DFT results

With DFT-r2SCAN, we obtain for an interstitial hydrogen atom adjacent to fluorine replacing oxygen in beta-gallium sesquioxide (charge 0, on the O site with 3 Ga at 1.84 to 1.94 Å, atom: F with 3 Ga at 1.94 to 2.14 Å and 1 O at 2.51 Å, part of the defect) a Bader charge of F (ground state) of -0.80 e.